First-principles data

crystal  case  method  remark  minimum Co–Co bond length [Å]  longest Co–Co bond [Å]  interatomic distance of the Co-S bond (substrate to adsorbate) [Å]
bare Co(0001)  surface Co atom (bonded to 9 Co, and to S of the adsorbate; 0.1 Å above the adsorbate-free surface's top heavy atom; one of 2 alike) beside intact adsorbed EtSH, coverage 1.19 per nm²  r²SCAN+rVV10  at best metastable, as a reacted form is lower  2.43  2.54  2.19